Calculated properties

GGA-PBEsol predicts that LuHOSe [P21/m] has a bulk modulus B0 of 71 GPa. GGA-PBEsol gives BaSr₂RhO₅ [Immm, #71] (remark: doubtful) a bulk modulus B0 of 120 GPa. PET-OMAD-S (machine-learned potential) predicts that KHgS [C2/m] has a bulk modulus B0 of 29 GPa. PET-OMAD-S (machine-learned potential) predicts that LaMoN₂ [P4/mmm, #123] has a bulk modulus B0 of 150 GPa.